Computed values

Crystal; Symmetry; Case; Method; Remark; Result
HfTa₂WO₁₀; P4mm; under +1.8% shear between [110] and [001]; DFT-r2SCAN; -; "energy difference ΔE with respect to the unstrained lattice 0.226 meV per atom; stress in shear 0.298 GPa"
ZrO2; P42/nmc; +1.5% shear strain between [100] and [001]; DFT-r2SCAN; -; "energy difference ΔE with respect to the unstrained lattice 0.244 meV per atom; stress in shear 0.457 GPa"
B3 beryllium telluride; -; (111) biaxial strain, ε = +1%; GFN1-xTB (tight binding); -; "energy difference ΔE with respect to the unstrained lattice 2.773 meV per atom; mean biaxial stress (tension positive) 2.038 GPa"
Ruddlesden-Popper Ba2SnO4; I4/mmm; +4.5% uniaxial strain along [100], other dimensions held; MS1; -; "energy difference ΔE with respect to the unstrained lattice 15.44 meV per atom; σ_uniaxial (tensile > 0) 6.769 GPa"
D022 TaNi₃; -; (100) biaxial strain, ε = -1.2%; PET-OMat-S (machine-learned potential); -; "energy difference ΔE with respect to the unstrained lattice 2.868 meV per atom; mean biaxial stress (tension positive) -3.181 GPa"
ordered Mg₀.₅Cd₀.₅S; R3m; +0.5% axial strain in the [0001] direction; WC; -; "energy difference ΔE with respect to the unstrained lattice 0.122 meV per atom; σ_uniaxial (tensile > 0) 0.324 GPa"
Zr2Co2Ag; Immm; +1.5% biaxial strain in the (001) plane; PET-OMat-S (machine-learned potential); -; "energy difference ΔE with respect to the unstrained lattice 4.332 meV per atom; mean biaxial stress (tension positive) 2.695 GPa"
Ba2MnZn2As2O2; I4/mmm; +1% biaxial strain in the (001) plane; PET-OMat-S (machine-learned potential); -; "energy difference ΔE with respect to the unstrained lattice 1.724 meV per atom; mean biaxial stress (tension positive) 1.352 GPa"
WSTe; P-3m1; under biaxial strain of +2.4% in the (0001) plane, other dimensions fixed; r2SCAN+D3(BJ); -; "energy difference ΔE with respect to the unstrained lattice 16.36 meV per atom; mean biaxial stress (tension positive) 4.933 GPa"
CsRbCd₂P₂; P4mm; (001) biaxial strain, ε = -1.6%; rev-vdW-DF2; -; "energy difference ΔE with respect to the unstrained lattice 2.881 meV per atom; mean biaxial stress (tension positive) -1.020 GPa"
Cs2KRbAu4Se4; Imm2; +2% uniaxial strain along [100]; DFT-PBEsol; -; "energy difference ΔE with respect to the unstrained lattice 1.395 meV per atom; σ_uniaxial (tensile > 0) 0.649 GPa"
orthorhombic magnesium silicon nitride; -; (001) biaxial strain, ε = +1.6%; r2SCAN+D4; -; "energy difference ΔE with respect to the unstrained lattice 6.731 meV per atom; mean biaxial stress (tension positive) 6.499 GPa"
ordered Cd₀.₆Hg₀.₄Se; I-4m2; +1% axial strain in the [100] direction; DFT (LDA); -; "energy difference ΔE with respect to the unstrained lattice 0.373 meV per atom; σ_uniaxial (tensile > 0) 0.440 GPa"
CaZrN₂; R-3m; under biaxial strain of +1% in the (0001) plane, other dimensions fixed; PET-OMat-S (machine-learned potential); -; "energy difference ΔE with respect to the unstrained lattice 3.484 meV per atom; mean biaxial stress (tension positive) 4.091 GPa"
wurtzite cadmium sulfide; P6₃mc; -0.5% axial strain in the [1-100] direction; DFT-r2SCAN; -; "energy difference ΔE with respect to the unstrained lattice 0.130 meV per atom; σ_uniaxial (tensile > 0) -0.234 GPa"
CsKBrI; R3m; +1% axial strain in the [0001] direction; PET-OMat-S (machine-learned potential); -; "energy difference ΔE with respect to the unstrained lattice 0.162 meV per atom; σ_uniaxial (tensile > 0) 0.106 GPa"
LaLuY2O6; Pm; +0.5% uniaxial strain along [100]; r2SCAN+rVV10+SOC; -; "energy difference ΔE with respect to the unstrained lattice 0.135 meV per atom; σ_uniaxial (tensile > 0) 0.623 GPa"
Bi2STeCl2; P3m1; +2% uniaxial strain along [0001], other dimensions held; r2SCAN+D3(BJ); -; "energy difference ΔE with respect to the unstrained lattice 0.790 meV per atom; σ_uniaxial (tensile > 0) 0.399 GPa"
In₄Al₂AsSb₅; P3m1; (0001) biaxial strain, ε = -2%; PET-OMat-S (machine-learned potential); -; "energy difference ΔE with respect to the unstrained lattice 7.567 meV per atom; mean biaxial stress (tension positive) -1.868 GPa"
Pt2Mo-type VNi₂; -; (010) biaxial strain, ε = -1.6%; MEAM (force field); doubtful: it relaxed to a cell whose proportions differ from the given one's by over 8%; "energy difference ΔE with respect to the unstrained lattice 10.31 meV per atom; mean biaxial stress (tension positive) -8.686 GPa"
Sn₂HfSiO₆; R3; (0001) biaxial strain, ε = -2%; rVV10; -; "energy difference ΔE with respect to the unstrained lattice 9.379 meV per atom; mean biaxial stress (tension positive) -4.880 GPa"
Mn2CoAl; F-43m; +3% biaxial strain in the (110) plane, other dimensions held; DFT-r2SCAN; -; "energy difference ΔE with respect to the unstrained lattice 24.72 meV per atom; mean biaxial stress (tension positive) 9.503 GPa"
BaZnO2; P3121; -3.6% uniaxial strain along [0001], other dimensions held; DFT-r2SCAN; -; "energy difference ΔE with respect to the unstrained lattice 9.629 meV per atom; σ_uniaxial (tensile > 0) -5.241 GPa"
B₃PAsSb; Cm; +1.6% axial strain in the [100] direction; PET-OMAD-S (machine-learned potential); -; "energy difference ΔE with respect to the unstrained lattice 2.942 meV per atom; σ_uniaxial (tensile > 0) 4.138 GPa"